First-principles data

crystal  symmetry  theory  remark  static permittivity
cesium phosphide CsP$_{3}$  I4/mcm, No. 140  DFT-PBEsol  doubtful  8